{"formula": "diamond-cubic germanium", "sg": "Fd-3m, no. 227", "case": "Ag_{Ge} center, at the measured lattice, charge -2, spin 1/2, about Cs symmetry, nucleus: Ge with 4 Ge at 2.44 to 2.46 Å, 2.44 Å from the atom with the most spin, mean of 2 alike", "xc": "DD-PBE0 on HSE06 geometries", "remark": "probably depends on the cell's size; sensitive to the k-mesh; the isotropic part lacks core polarization", "isotropic hyperfine coupling A_iso of the ⁷³Ge nucleus [MHz]": -5.92, "anisotropic ⁷³Ge hyperfine coupling constant b (A∥ = a + 2b) [MHz]": -1.38}
{"formula": "monoclinic zirconia", "case": "Ge_{Zr}-O_{i} complex, charge +1, spin 1/2, about C1 symmetry, nucleus: Ge with 6 O at 1.84 to 1.97 Å, part of the defect, 2.69 Å from the atom with the most spin", "xc": "r²SCAN on HSE06 geometries", "remark": "the isotropic part lacks core polarization", "isotropic hyperfine coupling A_iso of the ⁷³Ge nucleus [MHz]": 8.45, "anisotropic ⁷³Ge hyperfine coupling constant b (A∥ = a + 2b) [MHz]": -0.17}
{"formula": "zinc-blende SiGe", "sg": "F-43m", "case": "interstitial Co, an ordered alloy, charge 0, spin 3/2, about Td symmetry, nucleus: Ge with 4 Si at 2.40 to 2.43 Å and 1 Co at 2.80 Å, 2.8 Å from the atom with the most spin, mean of 6 alike", "xc": "r²SCAN on HSE06 geometries", "remark": "the isotropic part lacks core polarization", "isotropic hyperfine coupling A_iso of the ⁷³Ge nucleus [MHz]": -6.59, "anisotropic ⁷³Ge hyperfine coupling constant b (A∥ = a + 2b) [MHz]": 0.17}